[PBEsol] monoclinic Mo2Y5O12 in C2/m, +3% uniaxial strain along [100]: total magnetic moment per atom = 0.1 μB/atom
[HSE03] cubic In2Ca6O in Fm-3m: DOS within ~0.2 eV of E_F = 0.932 states/eV per atom, elastic stiffness coefficient c11 = 17.09 GPa, elastic stiffness coefficient c12 = 44.56 GPa, elastic stiffness coefficient c44 = 35.27 GPa
[SevenNet-0 (machine-learned potential)] trigonal CuSiF6 in P-31c: volume = 11 Å³/atom
[PBEsol] monoclinic Ga4InCu2 in C2/m, -1.5% biaxial strain in the (100) plane: DOS within ~0.2 eV of E_F = 0.350 states/eV per atom, mean in-plane normal stress in the tension-positive convention = -1.627 GPa
[r2SCAN] tetragonal Ga3AlMg4Ba4 in I4mm, +1.5% uniaxial strain along [110]: strain energy = 1.148 meV per atom, longitudinal stress in uniaxial tension (+) or compression (−) = 0.874 GPa
[r2SCAN] Hg2SnSiP4 in Aem2: ΔH_f = 0.0 eV/atom
[MACE-MPA-0+D3(BJ) (machine-learned potential)] tetragonal HgK2SiSe4 in I-42m: ΔH_f = -0.8 eV/atom
[SevenNet-0 (machine-learned potential)] orthorhombic CuRhLa2Ge4 in Amm2: ΔH_f = -0.8 eV/atom
[SG4] tetragonal TaCs2OBr5 in I4mm, at 3 GPa: volume = 29 Å³/atom
[LDA] trigonal Sb4TeSe3Cl4 in P3m1, on the lattice of Sb4TeSe3Br4: computed band gap = 0.8 eV
[HSE06] triclinic PbSn3Au2Sr3 in P1, P1 order with 50% unlike pairs (remark: doubtful: it includes the strain energy of another functional's geometry): ΔH_f = -0.6 eV/atom
[LDA] orthorhombic AlCuRu in Imma: computed band gap = 0.0 eV